Relaxed structures from a DFT study of these cases:
- an O vacancy with added S near the interface of amorphous La2O3 on amorphous SiO2
- an O vacancy near the interface of amorphous La2O3 on amorphous SiO2

They can include metastable forms and reference structures, such as a clean host or a free molecule. Learned potentials proposed many of the starting structures, and made any amorphous part.

A periodic cell (La36O123SSi35, charge +2), relaxed in r2SCAN:
195
Lattice="11 0 0 0 11 0 0 0 26.0342" pbc="T T T"
O 5.874 8.163 0.223
O 4.825 5.79 0.267
O 1.031 8.186 0.334
La 1.436 0.855 0.385
O 7.542 10.89 0.557
La 8.865 2.969 0.713
O 2.876 3.351 0.745
O 10.1 0.412 0.822
La 10.442 6.418 0.813
O 0.291 3.377 0.956
O 3.12 10.473 1.003
La 2.913 7.121 1.352
O 6.2 3.2 1.491
O 8.862 4.912 2.174
La 7.388 8.957 2.259
O 5.495 10.651 2.318
O 1.073 6.064 2.499
O 9.594 8.189 2.455
La 6.455 5.263 2.703
O 1.432 0.913 2.948
O 8.841 2.032 2.861
La 2.419 3.989 3.12
O 4.085 5.596 3.18
La 6.663 1.45 3.319
O 2.914 8.403 3.265
La 3.332 10.634 3.34
La 10.243 10.999 3.323
O 6.47 7.47 3.84
O 8.02 10.356 4.094
La 9.552 3.899 4.202
La 0.086 7.333 4.239
O 7.051 3.859 4.428
O 3.595 2.629 4.641
La 4.139 7.267 4.945
O 0.96 4.157 5.024
O 10.394 1.641 5.064
O 10.776 9.476 5.261
O 9.278 6.247 5.379
O 6.362 1.231 5.64
La 1.618 1.853 5.682
La 7.765 8.328 5.766
O 2.954 10.642 5.815
O 1.821 7.325 5.859
La 5.418 3.461 6.124
La 8.691 0.86 6.427
O 4.225 5.512 6.606
O 5.53 8.359 6.565
La 1.363 9.399 6.949
La 1.937 5.3 7.143
La 5.133 10.728 7.155
O 7.57 10.244 7.547
La 9.001 5.398 7.619
O 9.107 2.828 7.688
O 1.874 2.786 7.809
O 6.675 4.693 7.852
O 7.974 7.471 8.018
O 10.699 10.842 8.139
O 5.387 2.022 8.162
O 0.089 5.912 8.303
La 5.685 6.686 8.442
O 3.455 10.743 8.835
S 2.882 7.553 8.959
La 10.844 2.041 9.333
La 7.298 2.918 9.289
La 9.059 9.556 9.326
La 3.416 2.042 9.411
O 2.708 6.105 9.828
O 8.79 4.88 10.147
O 8.796 1.237 10.194
La 0.26 5.91 10.553
O 0.717 3.664 10.719
O 10.831 8.53 10.685
O 1.82 1.119 10.828
La 2.094 9.759 10.781
O 5.99 6.734 10.859
O 3.837 3.614 11.345
O 6.409 2.776 11.511
O 8.219 9.762 11.502
O 3.704 8.487 11.783
La 6.003 8.859 11.957
La 7.748 5.385 12.126
Si 5.117 3.343 12.317
La 3.872 6.286 12.35
La 8.14 1.096 12.383
O 5.636 0.144 12.485
La 1.68 2.769 12.53
O 10.233 6.307 12.827
La 9.92 8.777 12.891
O 10.748 1.583 12.968
O 5.554 4.73 13.004
O 1.634 5.303 12.97
O 1.187 9.705 13.028
O 8.593 3.416 13.29
O 4.482 2.308 13.441
O 7.849 7.557 13.396
Si 4.806 0.731 13.728
Si 0.343 5.728 13.862
O 5.396 7.599 13.938
O 3.329 0.077 13.954
O 9.403 10.761 14.125
Si 1.958 10.254 14.322
Si 10.502 0.904 14.424
O 10.716 4.437 14.627
Si 9.317 3.557 14.719
Si 6.827 7.744 14.658
O 0.777 6.914 14.931
O 0.927 0.33 15.044
O 5.82 0.655 15
O 2.4 8.976 15.229
O 7.034 9.295 15.152
O 9.801 2.113 15.319
O 3.33 6.359 15.352
O 8.227 4.308 15.68
Si 2.123 7.453 15.691
O 7.232 6.763 15.886
Si 6.522 10.576 15.99
O 5.558 4.822 16.144
Si 7.128 5.237 16.425
Si 4.125 5.474 16.518
O 7.746 0.281 16.779
O 3.051 4.339 16.959
O 5.366 10.105 17.006
O 2.025 7.517 17.31
O 0.979 2.854 17.737
O 4.386 6.501 17.75
O 7.498 5.145 18.011
Si 8.277 1.111 18.056
O 9.886 1.31 18.081
O 7.548 2.555 18.16
Si 2.402 3.486 18.167
Si 3.25 7.477 18.388
O 3.472 2.329 18.533
Si 5.18 9.831 18.576
Si 10.737 2.531 18.732
O 3.885 8.903 18.741
O 9.735 3.813 18.861
Si 8.109 3.91 18.866
O 6.555 9.137 19.134
O 4.897 0.226 19.353
O 7.915 0.344 19.424
O 2.03 4.384 19.476
Si 3.804 1.331 19.761
O 2.724 6.876 19.766
Si 7.67 9.894 20.043
O 2.45 0.583 20.233
O 0.317 2.153 20.209
O 9.112 9.174 20.261
O 7.619 4.007 20.409
Si 2.532 5.486 20.538
O 4.405 2.245 20.968
Si 1.119 1.02 21.052
O 3.946 4.92 21.098
O 0.427 8.184 21.216
O 0.109 10.778 21.183
Si 10.34 9.378 21.324
O 6.923 10.112 21.456
O 1.533 5.872 21.771
Si 4.443 3.591 21.851
Si 7.49 3.775 21.987
Si 1.42 7.432 22.254
O 2.973 7.99 22.272
O 5.923 3.838 22.434
O 1.669 1.566 22.484
O 8.049 2.312 22.46
O 8.221 4.96 22.805
O 9.65 9.359 22.782
Si 6.417 9.995 22.938
O 3.52 3.39 23.18
O 4.871 9.577 23.178
Si 3.96 8.261 23.501
O 6.508 0.444 23.674
Si 2.513 2.198 23.71
O 0.905 7.742 23.761
O 7.278 8.898 23.754
Si 7.672 1.595 23.868
O 4.942 7.05 23.93
Si 8.87 8.644 23.966
O 9.142 7.069 24.092
Si 8.428 5.613 24.262
O 8.963 0.851 24.544
O 3.451 1.328 24.708
O 1.4 2.938 24.671
O 1.045 10.317 24.729
O 7.114 2.661 24.918
O 3.12 8.621 24.859
Si 1.42 8.8 24.932
O 7.002 5.907 25.029
O 9.348 4.805 25.272
Si 5.687 6.815 25.378
O 9.268 9.289 25.399
La 5.01 3.517 25.61
O 1.545 5.48 25.835
Si 8.978 10.837 25.859
Si 1.497 3.906 26.03
La 5.012 10.515 25.979

A periodic cell (La36O123SSi35, charge -2), relaxed in r2SCAN:
195
Lattice="11 0 0 0 11 0 0 0 26.0342" pbc="T T T"
La 4.856 10.433 0.102
Si 1.242 3.912 0.17
O 5.647 8.066 0.212
O 0.883 8.21 0.329
La 1.275 0.862 0.479
O 7.343 10.85 0.529
O 9.912 0.437 0.793
La 8.574 2.975 0.784
O 2.636 3.435 0.916
La 10.201 6.505 0.913
O 0.009 3.29 1.017
O 2.956 10.44 1.066
La 2.727 6.921 1.349
O 5.977 3.241 1.62
O 8.682 4.996 2.064
La 7.231 8.994 2.415
O 5.336 10.512 2.424
O 0.699 5.962 2.618
O 9.52 8.374 2.575
O 1.208 0.893 2.831
O 8.579 2.023 2.824
O 4.157 5.79 2.786
La 6.503 5.269 2.995
La 10.048 0.028 3.284
O 2.573 8.209 3.281
La 2.963 3.822 3.446
La 3.048 10.543 3.471
La 6.325 1.486 3.594
La 10.077 3.926 3.847
O 6.433 7.508 3.958
O 3.853 1.891 4.201
La 0.265 7.567 4.261
O 7.908 10.319 4.284
O 6.768 3.796 4.578
O 1.218 3.694 4.943
La 4.064 7.331 4.921
O 10.202 1.74 4.976
O 0.543 9.93 4.951
O 9.717 5.779 5.158
O 3.863 4.984 5.42
La 1.286 1.459 5.748
O 3.465 9.855 5.81
O 6.242 1.261 5.893
O 1.851 7.24 6.018
La 7.642 8.427 5.951
La 8.527 1.007 6.451
La 5.401 3.519 6.469
O 5.562 7.955 6.817
La 1.978 5.028 7.027
La 1.608 9.367 7.12
La 9.061 5.462 7.393
O 9.285 7.848 7.47
O 7.617 10.144 7.546
O 10.648 0.301 7.625
O 1.77 2.621 7.635
O 8.836 2.986 7.641
La 5.139 10.545 7.554
O 6.746 5.051 7.874
O 3.929 4.572 8.266
O 0.019 4.838 8.365
O 5.426 1.93 8.484
O 2.981 10.853 8.5
La 5.16 6.632 8.789
La 10.747 2.348 9.022
La 9.382 9.556 9.13
La 3.36 2.479 9.391
La 7.245 3.148 9.404
S 2.347 7.261 9.405
O 5.177 9.158 9.635
O 8.803 1.501 10.122
O 8.86 4.777 10.353
La 0.162 5.681 10.524
O 1.167 3.399 10.639
O 10.102 7.789 10.588
La 2.906 9.912 10.652
O 5.96 6.502 11.08
O 2.911 1.11 11.258
O 8.453 9.902 11.367
O 4.043 3.891 11.598
La 6.313 8.861 11.573
O 6.577 2.893 11.71
La 8.322 1.1 12.257
La 7.895 5.375 12.289
O 5.787 0.041 12.418
Si 5.283 3.4 12.527
La 1.953 2.634 12.59
La 4.082 6.238 12.643
La 10.105 8.704 12.642
O 1.544 9.501 12.847
O 10.908 1.525 12.925
O 10.332 6.169 12.945
O 1.758 5.173 13.109
O 8.795 3.392 13.366
O 5.729 4.701 13.386
O 8 7.697 13.381
O 4.634 2.229 13.502
Si 4.981 0.634 13.655
O 5.508 7.707 13.917
Si 0.453 5.607 13.955
O 3.557 10.932 14.014
O 9.543 10.655 14.051
Si 2.154 10.111 14.194
Si 10.641 0.785 14.337
Si 6.949 7.78 14.612
Si 9.475 3.442 14.805
O 10.826 4.383 14.84
O 1.085 0.167 14.893
O 6.045 0.57 14.907
O 0.887 6.813 15.011
O 2.525 8.873 15.212
O 9.989 1.971 15.323
O 3.474 6.313 15.426
O 7.147 9.168 15.454
O 7.335 6.583 15.679
Si 2.219 7.384 15.714
O 8.319 4.099 15.798
Si 6.609 10.564 16.023
O 5.633 4.724 16.279
Si 7.228 5.144 16.389
Si 4.213 5.408 16.605
O 7.792 0.3 16.859
O 3.092 4.298 17.012
O 5.349 10.3 17.015
O 2.089 7.457 17.334
O 0.946 2.859 17.786
O 4.438 6.434 17.851
O 7.588 5.21 17.995
Si 8.255 1.162 18.126
O 9.864 1.334 18.209
O 7.547 2.616 18.193
Si 2.358 3.514 18.216
Si 3.3 7.453 18.413
Si 5.147 9.907 18.549
O 3.382 2.353 18.678
O 3.904 8.908 18.673
Si 10.723 2.564 18.815
Si 8.11 3.972 18.896
O 9.735 3.85 18.951
O 6.529 9.214 19.088
O 4.799 0.231 19.42
O 1.922 4.498 19.438
O 7.815 0.446 19.505
O 2.759 6.926 19.815
Si 3.713 1.321 19.877
Si 7.586 9.965 20.063
O 9.037 9.262 20.239
O 2.368 0.557 20.349
O 0.321 2.207 20.288
O 7.557 4.077 20.412
Si 2.448 5.538 20.553
O 4.311 2.213 21.09
O 3.806 4.878 21.12
Si 1.048 1.047 21.166
O 0.287 8.236 21.211
O 10.993 10.839 21.267
Si 10.216 9.434 21.36
O 6.806 10.095 21.456
O 1.416 5.94 21.745
Si 4.323 3.592 21.933
Si 7.388 3.84 21.995
O 2.807 8.099 22.225
Si 1.284 7.494 22.26
O 5.819 3.901 22.405
O 7.944 2.385 22.478
O 1.575 1.608 22.587
O 8.106 5.031 22.794
O 9.463 9.379 22.774
Si 6.234 10.105 22.929
O 4.673 9.724 23.075
O 3.398 3.426 23.25
Si 3.822 8.38 23.436
O 6.3 0.582 23.57
O 4.903 7.228 23.734
Si 2.386 2.258 23.843
O 0.766 7.766 23.757
O 7.093 9.064 23.813
Si 7.488 1.668 23.877
Si 8.672 8.704 23.983
O 8.895 7.129 24.066
Si 8.242 5.649 24.287
O 8.74 0.852 24.528
O 0.93 10.341 24.703
O 3.329 1.397 24.827
O 1.266 2.99 24.778
O 2.994 8.643 24.814
O 6.909 2.719 24.919
O 6.779 5.896 24.982
Si 1.291 8.828 24.95
Si 5.446 6.811 25.242
O 9.168 4.858 25.283
O 9.14 9.316 25.397
La 4.79 3.505 25.808
O 4.375 5.778 25.843
O 1.207 5.476 25.939
Si 8.786 10.853 25.861

A periodic cell (La36O123SSi35), relaxed in r2SCAN:
195
Lattice="11 0 0 0 11 0 0 0 26.0342" pbc="T T T"
La 4.924 10.458 0.005
Si 1.28 3.902 0.15
O 5.675 8.082 0.207
O 0.889 8.225 0.298
La 1.327 0.831 0.449
O 7.396 10.849 0.51
O 9.951 0.453 0.788
La 8.639 2.966 0.758
La 10.241 6.505 0.84
O 2.692 3.425 0.863
O 0.064 3.298 1.047
O 3.034 10.401 1.01
La 2.745 7.004 1.303
O 5.93 3.294 1.616
O 8.755 5.009 2.056
La 7.267 9.053 2.404
O 5.405 10.586 2.397
O 0.741 6.021 2.573
O 9.55 8.433 2.619
O 1.286 0.823 2.844
O 4.21 5.911 2.774
O 8.623 2.071 2.858
La 6.552 5.34 2.885
La 10.089 0.035 3.285
La 3.119 3.878 3.3
O 2.578 8.251 3.313
La 3.192 10.544 3.379
La 6.368 1.577 3.568
La 10.195 3.932 3.777
O 6.455 7.556 3.975
O 3.869 1.94 4.212
La 0.283 7.595 4.222
O 7.915 10.387 4.305
O 6.683 3.91 4.528
O 1.356 3.699 4.775
La 4.08 7.306 4.885
O 10.342 1.752 5.008
O 0.399 9.914 5.044
O 9.972 5.72 5.245
O 3.841 5.033 5.362
La 1.552 1.497 5.528
O 3.32 10.248 5.838
O 6.322 1.39 5.913
La 7.55 8.492 5.964
O 1.897 7.321 6.125
La 8.58 1.004 6.376
La 5.379 3.584 6.437
La 1.877 5.017 6.806
O 5.441 8.078 6.823
La 1.537 9.47 7.086
La 9.039 5.448 7.39
O 1.792 2.604 7.546
O 7.539 10.243 7.532
O 8.987 7.784 7.619
La 5.086 10.657 7.56
O 8.875 2.955 7.657
O 10.62 0.066 7.937
O 6.697 5.007 7.912
O 3.796 4.768 8.211
O 0.061 4.937 8.349
O 5.319 2.016 8.503
O 2.925 10.662 8.617
La 5.159 6.674 8.821
La 10.794 2.358 8.957
La 9.22 9.615 9.149
La 3.313 2.74 9.403
La 7.275 3.097 9.391
O 5.273 9.213 9.726
O 8.915 1.479 10.15
O 8.82 4.829 10.336
S 2.714 7.168 10.377
La 0.184 5.738 10.514
O 10.404 8.062 10.584
O 1.065 3.467 10.662
La 3.143 10.057 10.767
O 6.015 6.518 11.126
O 2.748 1.239 11.151
O 8.431 9.894 11.462
O 4.078 3.841 11.607
O 6.57 2.687 11.682
La 6.398 8.826 11.666
La 8.471 1.155 12.298
La 7.909 5.351 12.317
O 5.05 10.662 12.371
Si 5.314 3.27 12.509
La 1.881 2.635 12.626
La 4.101 6.091 12.688
La 10.168 8.701 12.72
O 10.375 6.147 12.9
O 1.554 9.645 12.921
O 10.926 1.409 13.043
O 1.783 5.076 13.207
O 8.833 3.374 13.358
O 5.796 4.561 13.358
O 8.034 7.665 13.404
O 4.617 2.122 13.458
Si 4.778 0.514 13.695
O 5.526 7.706 13.864
Si 0.451 5.577 13.97
O 9.434 10.637 14.099
O 3.349 0.125 14.353
Si 2.052 10.133 14.363
Si 10.56 0.718 14.474
Si 6.952 7.74 14.623
O 6.092 0.364 14.669
Si 9.443 3.434 14.837
O 10.775 4.392 14.868
O 0.864 6.819 14.982
O 0.889 0.01 15.134
O 2.527 8.829 15.233
O 9.925 1.963 15.371
O 3.461 6.28 15.405
O 7.159 9.09 15.509
O 7.279 6.513 15.648
Si 2.201 7.34 15.723
O 8.254 4.056 15.78
Si 6.624 10.533 15.96
O 5.582 4.664 16.254
Si 7.168 5.092 16.393
Si 4.176 5.365 16.602
O 7.774 0.353 16.758
O 3.041 4.272 16.987
O 5.349 10.371 16.95
O 2.063 7.375 17.336
O 0.896 2.875 17.785
O 4.429 6.397 17.83
O 7.538 5.184 17.986
Si 8.22 1.156 18.081
O 9.827 1.332 18.19
O 7.501 2.603 18.187
Si 2.318 3.506 18.213
Si 3.301 7.431 18.39
O 3.886 8.906 18.539
Si 5.127 9.916 18.476
O 3.339 2.342 18.669
Si 10.681 2.558 18.816
Si 8.06 3.954 18.902
O 9.682 3.836 18.966
O 6.494 9.193 19.019
O 4.763 0.212 19.378
O 7.772 0.399 19.431
O 1.921 4.516 19.426
O 2.811 6.936 19.821
Si 3.686 1.303 19.857
Si 7.561 9.922 20.005
O 9.02 9.234 20.197
O 2.345 0.54 20.341
O 0.297 2.197 20.279
O 7.492 4.072 20.413
Si 2.474 5.54 20.541
Si 1.021 1.031 21.15
O 4.303 2.188 21.07
O 3.829 4.861 21.099
O 0.302 8.232 21.17
O 10.959 10.828 21.243
Si 10.205 9.41 21.313
O 6.79 10.04 21.41
O 1.448 5.947 21.736
Si 4.315 3.565 21.914
Si 7.367 3.838 21.998
Si 1.3 7.505 22.225
O 2.824 8.117 22.211
O 5.802 3.848 22.447
O 7.974 2.403 22.478
O 1.547 1.586 22.577
O 9.464 9.326 22.735
O 8.068 5.046 22.791
Si 6.263 10.086 22.897
O 4.7 9.724 23.106
O 3.369 3.418 23.224
Si 3.841 8.373 23.423
O 6.354 0.566 23.538
O 4.923 7.221 23.733
O 0.77 7.779 23.724
Si 2.374 2.239 23.814
O 7.117 9.057 23.806
Si 7.534 1.656 23.86
Si 8.693 8.689 23.971
O 8.901 7.114 24.122
Si 8.236 5.633 24.289
O 8.796 0.854 24.51
O 0.959 10.351 24.688
O 3.34 1.387 24.795
O 1.261 2.959 24.779
O 3.003 8.622 24.801
O 6.949 2.675 24.939
Si 1.304 8.831 24.91
O 6.778 5.866 25.012
Si 5.461 6.82 25.244
O 9.174 4.825 25.268
O 9.19 9.319 25.372
La 4.831 3.531 25.703
Si 8.84 10.854 25.837
O 1.24 5.468 25.923
O 4.382 5.8 25.862

A periodic cell (La36O123SSi35), relaxed in r2SCAN:
195
Lattice="11 0 0 0 11 0 0 0 26.0342" pbc="T T T"
Si 1.357 3.906 0.047
La 4.918 10.45 0.048
O 5.741 8.091 0.245
O 0.943 8.216 0.377
La 1.354 0.887 0.461
O 7.428 10.835 0.556
La 8.719 2.983 0.739
O 9.992 0.438 0.782
O 2.732 3.359 0.793
O 0.119 3.322 0.913
La 10.327 6.437 0.889
O 3.033 10.475 1.062
La 2.816 6.999 1.359
O 6.098 3.232 1.511
O 8.769 4.974 2.138
La 7.267 8.955 2.393
O 5.401 10.537 2.406
O 0.901 6.064 2.568
O 9.532 8.288 2.551
O 8.627 2.028 2.813
La 6.465 5.275 2.78
O 1.325 0.933 2.908
O 4.105 5.706 2.891
La 10.08 0.023 3.254
La 2.744 3.789 3.283
La 6.392 1.487 3.417
O 2.709 8.275 3.353
La 3.156 10.599 3.454
O 6.397 7.467 3.962
O 4.089 2.173 4.076
La 9.692 3.883 4.143
La 0.227 7.573 4.195
O 7.917 10.297 4.266
O 6.985 3.987 4.532
O 1.035 3.62 4.836
La 4.014 7.129 4.922
O 0.33 9.84 4.916
O 10.16 1.635 4.998
O 3.599 4.898 5.552
O 10.037 5.754 5.556
O 6.29 1.335 5.783
La 1.277 1.488 5.773
O 3.031 10.657 5.911
La 7.416 8.52 5.978
La 5.322 3.423 6.146
O 1.819 7.355 6.067
La 8.51 0.952 6.421
La 1.455 5.103 6.709
O 5.269 8.136 6.8
La 1.332 9.435 7.078
O 8.766 3.029 7.518
O 7.375 10.263 7.556
La 4.9 10.62 7.575
O 10.552 0.075 7.732
O 1.53 2.767 7.719
La 8.784 5.533 7.67
O 8.802 7.844 7.679
O 6.282 4.899 7.986
O 4.972 2.038 8.28
O 10.892 5.152 8.492
O 2.803 10.154 8.637
O 2.907 5.462 8.777
La 4.971 6.79 8.916
La 9.171 9.71 9.137
La 10.562 2.732 9.178
La 7.037 2.891 9.2
La 3.192 3.128 9.38
O 5.266 9.254 9.721
O 8.809 1.299 9.999
O 8.691 4.398 10.065
La 0.942 6.078 10.326
O 10.789 8.296 10.4
O 1.093 3.74 10.755
O 6.485 6.593 10.814
La 3.114 10.207 10.83
O 2.695 1.434 10.931
S 3.253 7.433 11.326
O 8.454 9.799 11.437
O 6.467 2.437 11.482
O 4.125 3.884 11.642
La 6.341 8.733 11.665
La 8.129 5.348 12.008
La 8.415 1.082 12.199
Si 5.401 3.205 12.398
O 5.084 10.71 12.391
La 1.918 2.659 12.62
La 10.295 8.737 12.598
O 10.755 6.223 12.657
O 10.898 1.524 12.91
O 1.552 9.877 12.93
O 8.749 3.346 13.226
O 6.098 4.455 13.161
La 4.249 5.875 13.24
O 8.257 7.57 13.379
O 4.687 2.16 13.463
O 1.933 4.937 13.556
Si 4.846 0.55 13.724
O 5.75 7.571 13.925
Si 0.522 5.617 13.955
O 9.534 10.671 13.997
O 3.423 0.177 14.406
Si 10.573 0.837 14.359
Si 2.052 10.294 14.389
Si 7.208 7.698 14.609
O 6.152 0.38 14.698
Si 9.328 3.485 14.711
O 10.549 4.575 14.75
O 0.853 6.864 15.016
O 0.94 0.283 15.085
O 9.896 2.051 15.257
O 2.373 8.98 15.305
O 7.353 9.121 15.388
O 3.446 6.492 15.552
O 8.122 3.998 15.699
O 7.52 6.569 15.742
Si 2.116 7.484 15.805
Si 6.713 10.483 15.932
O 5.56 4.913 16.17
Si 7.199 5.134 16.376
Si 4.173 5.535 16.706
O 7.819 0.311 16.774
O 5.437 10.183 16.895
O 3.07 4.404 17.035
O 2.024 7.512 17.426
O 0.94 2.949 17.755
O 7.527 5.126 17.975
O 4.42 6.513 17.961
Si 8.293 1.128 18.074
O 9.898 1.342 18.117
O 7.54 2.556 18.192
Si 2.346 3.58 18.225
Si 3.26 7.538 18.49
Si 5.189 9.919 18.463
O 3.387 2.415 18.621
O 3.886 8.997 18.653
Si 10.732 2.566 18.771
O 9.711 3.823 18.948
Si 8.087 3.915 18.894
O 6.532 9.201 19.062
O 4.877 0.312 19.235
O 7.909 0.37 19.441
O 1.939 4.542 19.472
Si 3.778 1.356 19.776
O 2.752 6.989 19.892
Si 7.61 9.921 20.043
O 0.366 2.17 20.219
O 2.456 0.559 20.262
O 9.041 9.185 20.266
O 7.538 4.045 20.408
Si 2.492 5.562 20.594
O 4.402 2.232 20.992
Si 1.114 1.004 21.073
O 3.879 4.9 21.098
O 0.074 10.779 21.145
O 0.312 8.181 21.253
Si 10.261 9.404 21.338
O 6.807 10.113 21.424
O 1.49 5.921 21.824
Si 4.387 3.585 21.875
Si 7.428 3.806 21.994
Si 1.323 7.48 22.312
O 2.843 8.103 22.287
O 7.994 2.344 22.449
O 5.862 3.872 22.435
O 1.629 1.538 22.512
O 8.168 4.987 22.789
O 9.549 9.446 22.778
Si 6.298 10.076 22.921
O 4.745 9.684 23.141
O 3.445 3.379 23.176
Si 3.865 8.357 23.492
O 6.378 0.542 23.599
Si 2.44 2.203 23.756
O 4.908 7.175 23.819
O 0.807 7.775 23.81
O 7.174 9.016 23.766
Si 7.574 1.636 23.859
O 9.008 7.125 23.979
Si 8.762 8.7 23.95
Si 8.339 5.663 24.249
O 8.822 0.829 24.526
O 1.328 2.97 24.677
O 0.985 10.349 24.749
O 3.382 1.354 24.757
O 7.027 2.709 24.898
O 3.045 8.644 24.875
O 6.897 5.944 24.976
Si 1.339 8.835 24.989
O 9.254 4.882 25.273
Si 5.554 6.814 25.296
O 9.195 9.291 25.39
La 4.887 3.478 25.675
O 1.38 5.481 25.882
Si 8.862 10.833 25.858
O 4.583 5.756 26.025

A periodic cell (La36O123SSi35, charge +1, net moment 1 μB), relaxed in r2SCAN:
195
Lattice="11 0 0 0 11 0 0 0 26.0342" pbc="T T T"
Si 1.32 3.898 0.157
O 5.716 8.092 0.225
O 0.919 8.219 0.299
La 1.356 0.824 0.452
O 7.424 10.863 0.51
La 8.666 2.969 0.735
O 9.977 0.469 0.787
La 10.29 6.479 0.793
O 2.727 3.412 0.874
O 3.065 10.399 1.015
O 0.095 3.33 1.069
La 2.78 7.034 1.308
O 5.992 3.307 1.615
O 8.78 5.034 2.047
La 7.289 9.055 2.365
O 5.439 10.622 2.384
O 0.798 6.036 2.551
O 9.561 8.486 2.622
O 4.224 5.909 2.84
O 1.329 0.838 2.884
O 8.659 2.092 2.855
La 6.583 5.345 2.878
La 10.107 0.052 3.286
La 3.089 3.915 3.297
O 2.622 8.286 3.321
La 3.246 10.571 3.373
La 6.412 1.577 3.517
La 10.203 3.945 3.759
O 6.476 7.567 3.973
O 3.921 2.038 4.241
La 0.293 7.625 4.179
O 7.922 10.43 4.281
O 6.768 3.935 4.568
O 1.346 3.748 4.787
La 4.087 7.296 4.894
O 10.359 1.784 5.03
O 0.327 9.902 5.081
O 10.018 5.755 5.249
La 1.579 1.546 5.527
O 3.814 5.051 5.489
O 3.261 10.378 5.845
O 6.298 1.358 5.89
La 7.555 8.541 5.927
O 1.875 7.365 6.098
La 8.578 1.011 6.356
La 5.372 3.514 6.353
La 1.768 5.102 6.813
O 5.431 8.193 6.787
La 1.517 9.499 7.078
La 8.943 5.409 7.299
O 7.535 10.274 7.529
La 5.069 10.703 7.527
O 1.816 2.682 7.554
O 8.797 2.952 7.661
O 8.773 7.707 7.716
O 6.595 4.981 7.893
O 10.599 0.058 7.956
O 10.936 4.913 8.331
O 5.256 2.091 8.471
O 3.607 5.071 8.502
O 2.924 10.7 8.628
La 5.29 6.805 8.797
La 10.749 2.347 8.928
La 9.188 9.592 9.152
La 3.26 2.753 9.434
La 7.221 3.127 9.408
O 5.234 9.184 9.763
S 2.643 7.003 9.998
O 8.882 1.518 10.155
O 8.717 4.873 10.392
La 0.044 5.707 10.5
O 10.483 8.093 10.588
O 0.996 3.448 10.651
La 3.096 10.054 10.746
O 2.715 1.23 11.14
O 5.942 6.559 11.171
O 8.42 9.882 11.438
O 4.019 3.831 11.627
O 6.515 2.684 11.705
La 6.377 8.86 11.728
La 8.446 1.163 12.294
La 7.847 5.351 12.398
O 4.974 10.662 12.367
Si 5.253 3.256 12.53
La 1.821 2.646 12.625
La 4.079 6.096 12.659
La 10.149 8.706 12.729
O 10.315 6.156 12.916
O 1.595 9.555 12.888
O 10.921 1.345 13.025
O 1.742 5.123 13.113
O 8.831 3.356 13.351
O 5.718 4.561 13.371
O 8.003 7.692 13.405
O 4.561 2.111 13.479
Si 4.728 0.501 13.707
Si 0.431 5.58 13.943
O 5.504 7.689 13.882
O 9.37 10.63 14.081
Si 2.045 10.065 14.346
O 3.301 0.107 14.364
Si 10.533 0.67 14.461
Si 6.932 7.739 14.642
O 6.057 0.331 14.654
Si 9.461 3.408 14.826
O 10.814 4.34 14.81
O 0.859 6.788 14.981
O 0.834 10.891 15.095
O 2.548 8.772 15.208
O 9.941 1.936 15.353
O 3.456 6.221 15.386
O 7.134 9.08 15.535
O 7.295 6.486 15.62
Si 2.209 7.291 15.719
O 8.286 4.053 15.77
Si 6.606 10.535 15.968
O 5.608 4.639 16.252
Si 7.189 5.077 16.395
Si 4.194 5.33 16.596
O 7.765 0.371 16.735
O 3.068 4.237 16.997
O 5.343 10.386 16.968
O 2.077 7.341 17.328
O 0.915 2.852 17.786
O 4.449 6.385 17.804
O 7.566 5.181 17.98
Si 8.224 1.153 18.072
O 9.832 1.326 18.175
O 7.511 2.603 18.19
Si 2.336 3.479 18.224
Si 3.319 7.408 18.381
O 3.896 8.886 18.532
Si 5.134 9.902 18.489
O 3.356 2.317 18.687
Si 10.694 2.542 18.814
Si 8.081 3.95 18.905
O 9.701 3.825 18.965
O 6.505 9.175 19.016
O 4.774 0.184 19.41
O 7.782 0.38 19.413
O 1.934 4.494 19.43
O 2.836 6.911 19.813
Si 3.699 1.282 19.879
Si 7.58 9.905 19.996
O 9.041 9.224 20.192
O 0.306 2.181 20.277
O 2.357 0.523 20.362
O 7.509 4.079 20.413
Si 2.488 5.522 20.541
O 4.317 2.169 21.093
O 3.838 4.842 21.108
Si 1.03 1.023 21.159
O 0.332 8.23 21.169
Si 10.225 9.399 21.31
O 10.968 10.823 21.258
O 6.817 10.024 21.408
O 1.464 5.939 21.735
Si 4.332 3.553 21.924
Si 7.382 3.845 21.997
Si 1.326 7.497 22.222
O 2.857 8.095 22.218
O 7.994 2.412 22.479
O 5.819 3.845 22.454
O 1.558 1.588 22.585
O 9.486 9.305 22.734
O 8.077 5.059 22.79
Si 6.294 10.071 22.894
O 4.732 9.706 23.118
O 3.396 3.408 23.246
Si 3.87 8.356 23.43
O 6.386 0.552 23.536
O 0.797 7.779 23.724
Si 2.394 2.227 23.82
O 4.946 7.203 23.763
O 7.143 9.043 23.811
Si 7.556 1.654 23.853
Si 8.721 8.683 23.978
O 8.935 7.109 24.158
Si 8.261 5.629 24.289
O 8.825 0.867 24.51
O 0.986 10.35 24.702
O 3.36 1.369 24.802
O 1.286 2.941 24.8
O 3.031 8.62 24.808
O 6.963 2.665 24.939
Si 1.332 8.828 24.907
O 6.813 5.86 25.036
O 9.207 4.806 25.252
Si 5.501 6.822 25.271
O 9.217 9.329 25.375
La 4.862 3.538 25.697
Si 8.869 10.864 25.833
O 1.298 5.463 25.913
O 4.435 5.806 25.924
La 4.941 10.471 26.008
